The (211) surface of CeFe4Al8 in I4/mmm was studied in r²SCAN, where its surface energy equals 1.82 J/m².
Nb2CaKO6 in Cmmm, orthorhombic was studied in r2SCAN+rVV10, where its volume equals 12.6 Å³ per atom.